{"formula": "InScSe2", "sg": "R3m", "xc": "r2SCAN meta-GGA", "volume [Å³/atom]": 25.6}
{"formula": "GaNi6Zn8", "sg": "R-3", "xc": "r²SCAN+rVV10", "density of states within about 0.4 eV of the Fermi level [states/eV per atom]": 0.494}
{"formula": "Nb2WSi3C6", "sg": "P3m1", "case": "neutral Nb-on-W antisite, 48-atom cell", "xc": "optB88-vdW", "density of states within about 0.4 eV of the Fermi level [states/eV per atom]": 0.269}
{"formula": "Pt2CuZn", "sg": "R-3m", "case": "(11-20) surface, 6.9 Å film", "xc": "DFT (PBEsol)", "work function [eV]": 4.77}
{"formula": "In2GeTe6", "sg": "C2/c", "xc": "DFT (PBEsol)", "bulk modulus [GPa]": 15}
{"formula": "La2YNi", "sg": "P4mm", "xc": "r2SCAN meta-GGA", "lattice constant a [Å]": 3.512, "lattice constant c [Å]": 9.311}
{"formula": "HgIn4As4Se", "sg": "R3m", "case": "(11-20) surface, 8.6 Å film", "xc": "AM05", "remark": "doubtful: it includes the strain energy of another functional's geometry", "surface energy [J/m2]": 0.43}
{"formula": "Hg3Zn3SeTe5", "sg": "Pm", "case": "Ga substituting for Hg (site 3 of 3), 1 in 6", "xc": "N12", "calculated gap between filled and empty levels [eV]": 0.000}
{"formula": "AuIn3Ni2Y3", "sg": "P31m", "case": "La_Y, 1 in 9", "xc": "r2SCAN meta-GGA", "lattice constant a [Å]": 7.530, "lattice constant c [Å]": 3.907, "mean distance from the doped site to its 11 nearest neighbours [Å]": 3.201, "change in volume per atom [%]": 1.201}
{"formula": "AlC2Zr3 MAX phase", "case": "Hg_Al, 1 in 6", "xc": "SevenNet-l3i5 (machine-learned potential)", "substitution energy [eV]": 0.36}
{"formula": "Al4Ga2InN7", "sg": "R3m", "case": "neutral v_Ga (site 1 of 2), 42-atom cell", "xc": "HSE06 hybrid DFT", "calculated gap between filled and empty levels [eV]": 0.775, "net spin moment of the cell [μB]": 3, "largest spin moment on one atom [μB]": 0.597}
{"formula": "Y2ZnAl", "sg": "Amm2", "case": "neutral Y interstitial, 24-atom cell, from the pure elements", "xc": "DFT (PBEsol)", "formation energy [eV]": 1.77}